SrIn₂P₂ [R3̄m, no. 166] was studied in DFT (PBEsol) (remark: doubtful: the gap is so narrow that the bands may be inverted), where its average electron effective mass equals 0.05 m₀. Pb₃Zn₂S₃Te₂ [R3m, no. 160] was studied in BEEF-vdW (remark: doubtful: the cells may differ in a second way, such as a distortion that only some of them made, so their differences needn't come from the stated change), where its calculated smallest direct gap equals 0.451 eV. InSb₃Se₃Te₃ [Pm, no. 6] was studied in BEEF-vdW, where its formation energy equals -0.2 eV/atom. Within DFT (LDA), ordered Si₀.₅Ge₀.₅TeI [P1̄, no. 2] is found to have a calculated bandgap energy of 0.4 eV. Within DFT (PBEsol), CdZn₆S₇ [R3m, no. 160] is found to have a lowest zone-center optical phonon frequency (negative if imaginary) of 31.86 cm⁻¹. Within DFT (PBEsol), cubic barium disilicide (biaxially strained by +1% in the (111) plane) is found to have a lowest zone-center optical phonon frequency (negative if imaginary) of 53.40 cm⁻¹. Within DFT (LDA), BeCd₄Te₅ [I4̄, no. 82] (remark: doubtful: it includes the strain energy of another functional's geometry) is found to have a formation energy of -0.3 eV/atom. Within r2SCAN+D3(BJ), WMo3S8 [P-6m2] (+1.12% shear strain between [1-100] and [0001]) is found to have a strain energy per atom of 0.117 meV per atom and a shear stress of 0.186 GPa. ZnIn₂S₂Se₂ [P1, no. 1] (pressurized to 2 GPa) was studied in PET-OMat-S+D3(BJ) (machine-learned potential), where its cell volume per atom equals 24 Å³ per atom. AgCuAl₂Se₄ [I4̄2m, no. 121] was studied in DFT (r2SCAN) (remark: without LO-TO splitting), where its maximum zone-center phonon frequency (no LO-TO splitting) equals 386 cm⁻¹. Within PET-OMat-S (machine-learned potential), ZrRhPdCu [Pmmm] is found to have a cell volume per atom of 15 Å³ per atom. Within PET-MAD-S 1.6+D3(BJ) (machine-learned potential), TiSn₃S₃Se₅ [P3m1, no. 156] (uniaxial [11̄00] strain of +1.6%, laterally clamped) is found to have a lowest zone-center optical phonon frequency (negative if imaginary) of 15.61 cm⁻¹. Within DFT (PBEsol), NbMoSi2 [P3m1] is found to have a formation energy of -0.4 eV/atom. Within DFT (r2SCAN), ordered In₀.₅Ga₀.₂₅Al₀.₂₅As [R3m, no. 160] is found to have a formation energy of -0.4 eV/atom. Within DFT (PBEsol), RbMg₄Sb₃ [R3̄m, no. 166] is found to have a C13 of 12.68 GPa, a C33 of 45.70 GPa, a C44 of 17.72 GPa, a polycrystalline Poisson's ratio ν (Hill average) of 0.239, a speed of sound (longitudinal, polycrystalline) of 3.848 km s⁻¹ and a polycrystalline transverse sound velocity of 2.255 km s⁻¹. In2GaAsSb2 [Imm2] was studied in DFT (PBEsol), where its formation energy equals -0.1 eV/atom.